Calculated properties

Calculations on V_As-Be_Ga in GaAs (charge -1, spin 1/2, about Cs symmetry, nucleus: Ga with 4 As at 2.45 to 2.46 Å, 4.14 Å from the atom with the most spin) with r2SCAN on HSE06 geometries (remark: this charge is never the stable one; the isotropic part lacks core polarization; in a test radical the isotropic part was over 25% off the all-electron value) yield an A_iso(⁶⁹Ga) of 126 MHz and a ⁶⁹Ga anisotropic hyperfine parameter b (A∥ = a + 2b) of 6.01 MHz.
Calculations on Li_Ga-Ca_Ga in GaN (charge -2, spin 1/2, about Cs symmetry, nucleus: Ga with 4 N at 1.92 to 1.96 Å, 4.65 Å from the atom with the most spin, mean of 2 alike) with DD-PBE0 on HSE06 geometries (remark: the isotropic part lacks core polarization) yield an A_iso(⁶⁹Ga) of 2.20 MHz and a ⁶⁹Ga anisotropic hyperfine parameter b (A∥ = a + 2b) of 1.80 MHz.
Calculations on N on O's site next to interstitial Ga in beta-Ga2O3 in C2/m (charge +1, spin 1/2, on the O site with 3 Ga at a mean 1.87 Å, about Cs symmetry, nucleus: Ga with 3 O at 1.85 to 1.95 Å, 1 N at 1.96 Å and 1 Ga at 2.52 Å, part of the defect and with the most spin) with DD-PBE0 on HSE06 geometries (remark: this charge is never the stable one; the isotropic part lacks core polarization) yield an A_iso(⁶⁹Ga) of 1847 MHz and a ⁶⁹Ga anisotropic hyperfine parameter b (A∥ = a + 2b) of 64.7 MHz.